DFT (r2SCAN) run on MnCu3Sb2 in P4mm, No. 99 (remark: the magnetic order is undecided) finished: maximum atomic magnetic moment μ_max = 4.06 μB, magnetization = 0.47 T, Fermi-level spin polarization magnitude = 5 %, energy change from FM to the most stable non-FM ordering = 1 meV per magnetic atom